First-principles data

Crystal	Symmetry	System	Theory	Theoretical band gap [eV]
Sr2ZnSb2	Cmc2_1	(100)-oriented surface, film 4.6 angstroms in thickness	HSE06	1.62
PtAg8	I4/mmm	(001)-oriented surface, film 8.0 angstroms in thickness	HSE06	0.00